Simulation summary

RPBE//rev-vdW-DF2 run on adsorbed RhO(CH₂CHCHCH₂) on Rh(111) (remark: the same calculation in rev-vdW-DF2 missed its lab check) finished: formation energy (against Rh(s), CH4(g), H2O(g) and H2(g)) = 6.02 eV
r2SCAN+rVV10//rev-vdW-DF2 run on SiH₃ on Ru(0001) with 7.9 preadsorbed O atoms per nm², lateral cell area: 1.02 nm² (remark: the same calculation in rev-vdW-DF2 missed its lab check on clean surfaces) finished: formation energy (against SiH4(g) and H2(g)) = -1.96 eV, change in adsorption energy from the clean surface (positive if weaker) = 1.02 eV
RPBE//rev-vdW-DF2 run on ring-C6 adsorbed on Mo(110), ring-C6: a ring of bare carbon atoms (remark: the same calculation in rev-vdW-DF2 missed its lab check) finished: formation energy (against CH4(g) and H2(g)) = 9.66 eV
DD-PBE0 run on interstitial O in amorphous InGaZnO4 of low density (5.53 g/cm³), at a site where it rests at charge 0 as a peroxide ion, with O bonded to Zn at 2.06 Å, Ga at 2.23 Å, In at 2.43 Å, and O bonded to Zn at 2.03 Å, In at 2.19 Å, Fermi level at the conduction band minimum, against ½O2 (remark: a learned potential made the glass; not checked against measurements, and a related check on crystals missed; a single hole may be bound too weakly; one site in one model) finished: formation energy (charge -1) = -0.57 eV